orthorhombic ScLuN₂ [No. 65] by HSEsol+SOC -> computed minimum direct band gap 0.756 eV
trigonal Bi₂Mg₂Sr [No. 164] by HSE06 -> computed minimum direct band gap 1.065 eV